{"formula": "Cd7Se5Te2", "sg": "I-4m2", "case": "neutral Cd-on-Te antisite defect (Cd_Te), 28-atom supercell", "xc": "hybrid DFT (HSE06)", "calculated largest eigenvalue gap in the neighborhood of the Fermi level [eV]": 0.771, "calculated gap between the highest occupied and lowest unoccupied levels [eV]": 0.038, "highest spin moment of any atom [μ_B]": 0.043}
{"formula": "WCaBa2O6", "sg": "C2/m", "case": "(010)-oriented surface, film thickness 8.8 Å", "xc": "DFT (r2SCAN)", "electron affinity χ [eV]": 2.67}